1. substitutional Ge at a site 4.2 Å below the Ru(0001) surface: r²SCAN+rVV10 on rescaled rev-vdW-DF2 geometries (remark: the same calculation in rev-vdW-DF2 missed its lab check on pure metals) substitution energy (Ge taken from solid Ge, Ru returned to solid Ru) 0.23 eV
2. gaseous SiHF2I, name: difluoroiodosilane: binary-encounter-Bethe (BEB) theory on Hartree-Fock orbitals with an ωB97M-V threshold (remark: not checked against measurements) total electron-impact ionization cross section at 100 eV 8.97 Å², total electron-impact ionization cross section at 200 eV 7.19 Å², total electron-impact ionization cross section at 500 eV 4.30 Å², total electron-impact ionization cross section at 1000 eV 2.63 Å²
3. one Ne atom on free-standing pristine monolayer 1H-MoSe2: RPBE-D3(0) on r²SCAN+rVV10 geometries (remark: r2SCAN+rVV10 missed its lab check on the few such cases measured) adsorption energy (in its physisorption well, negative if bound) -0.038 eV, energy relative to the free gas (in its well within the opening) 7.12 eV
4. clean Si(001)-2×1, reaction Si3H8(g) → SiH(SiH3)2* + H* (dissociative adsorption; SiH(SiH3)2 goes to the Ge atom and H to the Si atom) at the two atoms of one dimer (bare Si and bare Ge), 2.36 nm² cell: transition-state theory on r²SCAN+rVV10 (remark: this method missed its lab check on barriers) log10 of the rate constant of crossing the barrier in s⁻¹ (from the adsorbed state, 800 °C) 10.5, log10 of the rate constant of crossing the barrier in s⁻¹ (from the adsorbed state, 1000 °C) 10.7
5. noncentrosymmetric orthorhombic Pca2₁ polymorph of HfO2, film constrained in plane to the (001) net of the polar phase, biaxially strained by -1%, in its own energetically favored orientation: HSE06 on r²SCAN+rVV10 geometries (remark: not checked against measurements) energy relative to the polar Pca21 film 0.0 meV per formula unit
6. Si3N4, Si primary knock-on atom (PKA), β-Si3N4 structure, PKA coordinated by 4 N, 182-atom supercell, 0 K, recoil direction [-0.23 -0.31 0.54 1], 41° from the direction to a bonded neighbor, impact parameter 0.8 Å with the N atom 3.8 Å ahead, single trajectory at a PKA energy of 56.3 eV: RPBE on r²SCAN geometries (remark: not checked against measurements) potential energy over the perfect crystal's (at the trajectory's highest frame) 39.56 eV
7. Mo(110) surface covered by half a monolayer of oxygen on triply coordinated sites in a (2×1) pattern, reaction Ru(dmbd)(CO)3 → Ru(dmbd)(CO)2* + CO* (Ru(dmbd)(CO)3 = tricarbonyl(2,3-dimethylbutadiene)ruthenium), 1.12 nm² of surface per supercell: r²SCAN+rVV10 (remark: this method missed its lab check on barriers; includes a rearrangement of the surface) activation barrier (from the adsorbed state) 0.24 eV
8. Ru in place of one Si atom 2.7 Å below the Si-terminated hexagonal MoSi2(10-11) surface: RPBE on rescaled rev-vdW-DF2 geometries (remark: the same calculation in rev-vdW-DF2 missed its lab check on pure metals) substitution energy (Ru taken from solid Ru, Si returned to solid Si) 1.40 eV, segregation energy (from the like site 4.5 Å deep, negative if this site is favored) -0.65 eV
9. diamond-cubic Ge, Bi–vacancy pair (BiGe–VGe), total magnetization (μB): 1 for q = 0, 2 for q = -1: HSE06 (remark: the spin is unsure; depends on the cell's size; such energies were too low in their lab check) vertical emission energy if radiative (electron capture at charge 0) 0.60 eV, vertical photoionization energy (electron release from charge -1) 0.63 eV, vertical emission energy if radiative (hole capture at charge -1) 0.16 eV, vertical photoionization energy (hole release from charge 0) 0.19 eV
10. Si in No. 227, ordered substitutional alloy with B occupying 1/16 of the Si sites, charge-neutral Si15B cell with F-43m symmetry, under [111] uniaxial tensile stress, remaining stresses zero: HSE06 on r²SCAN geometries (remark: on a coarse k-mesh that may miss the band edges) band gap (from the highest filled to the lowest empty level, so zero if the guest adds carriers, at r2SCAN's highest stress) 0.00 eV
11. hydroxylated m-ZrO2(-111) with 4.5 bridging OH/nm², HfCl4 adsorbed on a full inhibitor layer of (dimethylamino)trimethylsilane (bound by SiMe3(NMe2) + H* → SiC3H9* + C2H7N; 3.0 per nm²), 1.33 nm² slab cell, gas phase at 10 Pa: transition-state theory on HSE06-D3(BJ)//r²SCAN+rVV10 (remark: not checked against measurements; with estimated vibrations) log10 of the equilibrium fractional coverage by the intact molecule, ignoring reactions (250 °C) -9.0
12. atomic oxygen occupying a subsurface interstice of aluminum/scandium-terminated Al3Sc(111), least strongly bound atom of the O adlayer (4.6 nm⁻², 4 per cell), lowest-energy site at a depth of up to 2.15 Å, other adatoms remaining on the surface: rev-vdW-DF2 (remark: this method missed its lab check on pure metals) energy relative to O on the surface 0.67 eV